DFT-PBEsol gives cubic IrNiCuAl (space group F-43m, No. 216) (remark: without LO-TO splitting) a highest optical phonon frequency at Γ of 324 cm^-1.
HISS+SOC gives trigonal TaPtS3Se (space group P3m1, No. 156) a calculated bandgap energy of 0.00 eV.
DFT-HSE06 predicts that monoclinic Ca2CN2I2 (space group C2/m, No. 12) has a calculated minimum direct band gap of 5.046 eV.
DFT-PBEsol gives rhombohedral ordered Sn0.5Ge0.3Si0.2 (space group R3m, No. 160) a V/N of 28.0 A^3/atom.
N12 gives rhombohedral ordered In0.8Ga0.2As0.6Sb0.4 (space group R3m, No. 160) (at a pressure of 1.5 GPa) a lowest q = 0 optical phonon frequency ν_opt (minus sign if imaginary) of 24.38 cm^-1.
GAM gives monoclinic YSc2Rh3Ni6 (space group C2/m, No. 12) a magnetization M of 0.27 μ_B/atom.
DD-r2SCANH+SOC predicts that tetragonal AuBiW2O8 (space group I-4, No. 82) has a calculated minimum direct band gap of 2.708 eV.
DFT-HSE06 predicts that cubic Mn2FeSi (space group F-43m, No. 216) (remark: not the ground state; doubtful; without LO-TO splitting) has a highest optical phonon frequency at Γ of 264 cm^-1.
rVV10 gives orthorhombic Ti5VNiPd (space group Pmm2, No. 25) ((100) in-plane biaxial strain of +3%) a density of states within about 0.2 eV of the Fermi energy of 1.234 states/eV per atom.
MACE-MPA-0 (machine-learned potential) gives tetragonal MnNi5 (space group P4/mmm, No. 123) (remark: not the ground state) a V/N of 11.2 A^3/atom.
DFT-HSE06 gives tetragonal NiZnAl4 (space group I4_1/amd, No. 141) a calculated bandgap energy of 0.00 eV.
DFT-HSE06 gives tetragonal ZrS (space group I4_1md, No. 109) a lowest q = 0 optical phonon frequency ν_opt (minus sign if imaginary) of 168.0 cm^-1.